An I atom (bonded to H, and to Cu of the surface) of intact adsorbed HI on clean (111) surface of copper (surface coverage 1.14 nm⁻²) was studied in RPBE ΔSCF on r²SCAN+rVV10 geometries (remark: its lab check passed, but had no case like this; at best metastable, as a reacted form is lower), where its I 3d5/2 binding energy (referenced to the Fermi level, calibrated to one measured line) equals 620.76 eV.

Within harmonic transition-state theory on r²SCAN+rVV10//rev-vdW-DF2, the reaction Ru(dmbd)(CO)3* → Ru(CO)3* + dmbd* on Al-terminated RuAl(100) precovered with 1.2 dmbd per nm² (1.61 nm² cell, dmbd: 2,3-dimethylbutadiene) (remark: the same calculation in rev-vdW-DF2 missed its lab check on clean surfaces' barriers; any barrier to entering the layer is left out; may be too fast, as any rise to the separated fragments isn't counted) is found to have a log10(sr) at 300 °C, with sr the reactive sticking coefficient without blocking by the layer of -0.3.

The reaction O-H* + O-SiH(NMe2)2* → (O)2SiH(NMe2)* + HNMe2 (later ligand exchange; following O-H* + SiH(NMe2)3 → O-SiH(NMe2)2* + HNMe2; the grafted Si is bonded to one O of the surface) on hydroxylated m-HfO2(001) slab carrying 7.6 bridging OH groups per square nanometre (1.06 nm² supercell) was studied in HSE06-D3(BJ)//r²SCAN+rVV10 (remark: not checked against measurements; the by-product is still bonded), where its ΔEr to the adsorbed state, before desorption equals 0.21 eV and its desorption energy E_des of the gaseous product equals 0.79 eV.

the reaction Ru(EtCp)2* → Ru(cyclo[C(CH2CH3)CCHCHCH])(EtCp)* + H* on Ru(10-15) precovered with 5.9 NH per nm² (surface cell area 1.69 nm²) was studied in rev-vdW-DF2 (remark: this method missed its lab check on clean surfaces' barriers; the layer rearranges into a higher form than its reference, and a lower one may exist; the search may have missed a lower arrangement of the layer; the barrier may be too low, as DFT didn't follow the whole path), where its apparent activation energy relative to the gas-phase reactant equals -0.95 eV and its transition-state destabilisation relative to the clean surface, both energies referenced to the gas (positive = less stable) equals 1.55 eV.

The removal of one surface atom as InO(g) on InP(110) + 24.5 O/nm² (adsorbed on the bare surface) (1.47 nm² surface cell) was studied in r²SCAN+rVV10 (remark: not checked against measurements; a rebuilt layer, which a real surface needn't reach; an upper bound), where its removal energy at the easiest site found, with any ligands taken from the surface equals 6.08 eV.

A Br atom (bonded to Ti, and to Ir of the surface; one of 3 alike) of intact adsorbed TiBr4 on Ir(111) with one fcc-bound O atom per four top-layer Ir atoms (2×2 periodicity) (surface coverage 0.98 nm⁻²) was studied in PBEsol ΔSCF on r²SCAN+rVV10 geometries (remark: its lab check passed, but had no case like this; at best metastable, as a reacted form is lower; a bond of the surface opens), where its Br 3d5/2 binding energy (referenced to the Fermi level, calibrated to one measured line) equals 68.60 eV.

the ZrF4* + H* → ZrF3* + HF* step on Al-terminated ZrAl3(110) with the D0₂₃ structure was studied in harmonic transition-state theory on optB88-vdW//rev-vdW-DF2 (remark: the same calculation in rev-vdW-DF2 missed its lab check on barriers), where its base-10 logarithm of the per-site reverse rate constant in s⁻¹ at 300 °C and unit coverages equals 8.9.

Within transition-state theory on rev-vdW-DF2//r²SCAN+rVV10, the reaction H* + H* → H2(g) (recombinative desorption) at an adatom and the nearest rest atom (Ge-H and Sn-H) on otherwise clean Ge(111)-2×2 with adatoms (1.66 nm² cell) (remark: r2SCAN+rVV10 missed its lab check on barriers) is found to have a log k (base 10, s⁻¹), 300 °C of 5.4, a log k (base 10, s⁻¹), 400 °C of 6.5 and a log k (base 10, s⁻¹), 500 °C of 7.3.

the aqueous oxidation of the Si-Si bond of SiH(OSiH3)(SiH3)-SiH3 (a cluster model of silicon's native oxide) by H2SO5 (microsolvated by 3 additional waters, 1 M etchant with its components preassociated, oxidation via a stepwise route) was studied in PBE0-D3(BJ)/SMD//B3LYP-D4 (remark: this method missed its lab check), where its Gibbs energy of activation at 25 °C taken as the largest increase from the reactants or any preceding minimum equals 103.6 kJ/mol and its base-10 logarithm of the per-bond Eyring rate in s⁻¹ at 25 °C and a pre-associated etchant concentration of 1 mol L⁻¹ equals -5.4.

one NO molecule on free-standing monolayer h-BN with a ten-atom hole (two fused rings) whose 8 rim atoms each carry one H (the relaxed defect's two sides differ, and one is called the upper, at the transition state for passing through) was studied in RPBE-D3(0) on r²SCAN+rVV10 geometries, where its total magnetic moment equals 1 Bohr magnetons.

Within B3LYP-D4/C-PCM, hydrolysis of the Si–Ge bond in the SiGe cluster model Si(OH)3-Ge(GeH3)3 by H2O in aqueous solution (associative pathway in pure water, 3 extra explicit H2O) (remark: this method missed its lab check; ωB97M-V's barriers for Ge and SiGe are far above those from measured etch rates) is found to have a Gibbs free energy increase at 25 °C between the two points that define the ωB97M-V barrier of 68.6 kJ/mol.

The Y_Al–Be_Al complex in w-AlN (charge 0, spin 1/2, about C1 symmetry, nucleus: N with 4 Al at 1.85 to 1.90 Å, 2.83 Å from the atom with the most spin) was studied in r²SCAN on HSE06 geometries (remark: in a test radical the isotropic part was over 25% off the all-electron value), where its ¹⁴N isotropic hyperfine coupling constant equals 1.45 MHz and its dipolar hyperfine coupling T of ¹⁴N (A∥ = A_iso + 2T) equals 1.71 MHz.

polar orthorhombic (Pca21) Hf0.5Zr0.5O2 with Lu on 6.25% of the cation sites and compensating vacancies on 1.56% of the O sites ((001) film at +2% biaxial strain, one quasi-random Hf15Zr15Lu2O63 cell, uniform polarization reversal with oxygen crossing the cation planes, through Pbcm) was studied in r²SCAN+rVV10 (remark: this method missed its lab check; real films switch at far lower fields), where its Ec,int from the path's maximum slope, forward direction equals 16.8 MV/cm and its intrinsic Ec from the steepest slope of the path (backward) equals 15.7 MV/cm.

Within rev-vdW-DF2//r²SCAN+rVV10, the etch reaction CaF2(s) + H(Me2amd)(g) → CaF(Me2amd)(g) + HF(g) (Me2amd = N,N'-dimethylacetamidinate) of bulk CaF2 (Fm-3m) (remark: only r2SCAN+rVV10 has a lab check's verdict) is found to have an overall reaction energy per atom removed of 4.42 eV.

Within r²SCAN+rVV10, the reaction SiH2Cl* + H* → SiH2* + HCl(g) (elimination from an adsorbed fragment; the group's Cl leaves with the other site's H) at the two atoms of one dimer (Ge-SiH2Cl and Ge-H) on otherwise H-passivated Ge(001)-2×1 surface (2.56 nm² surface cell) (remark: not checked against measurements; a lower path may exist; the path's product lies well above the lowest) is found to have a reverse barrier from the adsorbed products of 0.28 eV.

Within DFT (r2SCAN), Cu_La in hexagonal La2O3 is found to have a nearest-neighbour distance dNN of Cu (neighbour: O), charge -4 of 2.20 Å and an off-center distance of the Cu dopant, charge state -4 of 1.70 Å.

A Si dangling bond (backed by two Si and one Ge, a model of the Pb1 centre) near the interface of SiO2 on Si0.5Ge0.5(001) strained to Si (1.0 Å into the Si0.5Ge0.5 from interface 1, total charge 0, reaction: Si• + NH3 → Si-NH2 + H) was studied in DFT (r2SCAN) (remark: one path at one site in one model; the bonds that change differ from those named; the released atom ends up bonded, not free; not checked against measurements), where its forward activation energy equals 1.67 eV.

Within PBEsol + non-self-consistent spin-orbit coupling on rescaled r²SCAN geometries, a freestanding 1.1-nm-thick (100)-oriented thin film of TaN (Fm-3m, cubic) (conduction along [011] at 300 K, 5 atomic planes thick) (remark: not checked against measurements) is found to have a conductance per unit width in the ballistic limit of 16.9 G₀/nm, a G_ballistic/A of 1.20 ×10¹⁵ S/m², a ballistic conductance per unit area relative to bulk of 0.760 and a conductivity ratio σ/σ_bulk assuming equal, constant relaxation times of 0.567.

Within DFT (r2SCAN), the P_Ge–Al_Ge complex in alpha-quartz GeO2 (P3121, trigonal) (most stable geometry for each charge state) (remark: the supercell may bias an open shell's anisotropy; not checked against measurements) is found to have a rate of change of the formation energy with equibiaxial tensile strain in (001), charge +1, Fermi level at the top of the valence band of 20 meV/%, a dE_f/dε for uniaxial stress ∥ [100] (ε > 0 in tension, q = +1, EF = E_VBM, min. over orientations) of -5 meV/% and a formation energy change per unit tensile strain under [100] uniaxial stress, highest value over orientations, q = +1, EF at the valence band maximum of 19 meV/%.

Cleavage fracture on (10-10) planes in CdSe (P63mc, hexagonal) (B4 structure) was studied in DFT (r2SCAN) (remark: this method missed its lab check; leaves out plastic flow and lattice trapping), where its ideally brittle (Griffith) mode I toughness, minimised over crack front orientation equals 0.173 MPa m^0.5 and its Griffith K_Ic for the toughest crack-front direction equals 0.178 MPa m^0.5.

Within DFT (r2SCAN), an O atom (bonded to 3 Ga; 2.60 Å from the defect) at an O vacancy (charge +2; the missing O was bonded to 3 Ga and 1 Zn; nearest metals Zn at 2.3 Å, Ga at 2.4 Å, Ga at 2.5 Å, Ga at 2.6 Å and Ga at 3.2 Å) in amorphous ternary oxide containing gallium and zinc in a mole ratio of 5 to 1 (remark: such values missed their lab check; a learned potential made the glass; includes a lasting rearrangement of the glass) is found to have a ¹⁷O quadrupolar coupling constant C_Q of 6.19 MHz and an EFG asymmetry parameter η of 0.63.

Within r²SCAN ΔSCF, a Zn atom (neighbours O at 1.97, 2.00 and 2.15 Å; H at 1.60 Å; nearest metal Zn at 2.77 Å; 1.6 Å from the defect) at interstitial H (charge -1; as H on metal; nearest metals Zn at 1.6 Å, Zn at 1.7 Å, In at 3.1 Å, In at 3.4 Å and Zn at 3.4 Å) in non-crystalline In–Ga–Zn oxide with [In]:[Ga]:[Zn] = 5:1:6 (remark: not checked against measurements; a learned potential made the glass; usually not the lowest form at this charge; includes a lasting rearrangement of the glass; without the cell's charged background, about 0.2 eV higher per unit of positive charge) is found to have a core-electron binding energy shift ΔCEBE of Zn 2p from the Zn mean in the defect-free film of 0.74 eV.

Within LAK on r²SCAN geometries, C_P-doped InAlP2 (P-4m2) at 1.56% site fraction, 3.4×10²⁰ C/cm³ (ordered alloy supercell, periodic charge-neutral doping, pristine r2SCAN lattice constants, SOC not included) (remark: the same calculation in HSE06 missed its lab check) is found to have an optical effective mass along c of the undoped host in the rigid-band approximation at the same hole concentration of 0.749 m_e and an optical effective mass perpendicular to the c axis of the undoped host in the rigid-band approximation at the same hole concentration of 0.591 m_e.

Within transition-state theory on HSE06-D3(BJ)//r²SCAN+rVV10, the reaction H2O(g) → OH* + H* (dissociative adsorption; OH goes to the Ga atom and H to the As atom) at a threefold atom at the trench's edge and the dimer atom that it bears (bare Ga and bare As) on adsorbate-free GaAs(001)-β2(2×4) (2.55 nm² surface cell) (remark: r2SCAN+rVV10 missed its lab check on barriers) is found to have a log10 of the number of barrier crossings per second per free site from the gas at 1 Torr, 400 °C of -0.8, a log10 of the number of barrier crossings per second per free site from the gas at 1 Torr, 550 °C of -0.2, a log10 of the number of barrier crossings per second per free site from the gas at 1 Torr, 700 °C of 0.3, a log10 k_ads→TS (k in s⁻¹) at 400 °C of 3.8, a log10 k_ads→TS (k in s⁻¹) at 550 °C of 5.5 and a log10 k_ads→TS (k in s⁻¹) at 700 °C of 6.6.